crystal  case  functional  remark  electron capture cross-section σn at room temperature via direct multiphonon emission, defect charge q = -1 before capture [cm²]
A-type La2O3  chromium on the lanthanum site, total magnetization (μB): 4 for q = -1, 5 for q = -2, metastable minimum for q = -1  HISS + one-dimensional multiphonon theory with HSE06 coupling  one charge is never the lowest (negative U); the spin is unsure; such values missed their lab check badly, and real capture can be far faster  4.3e-16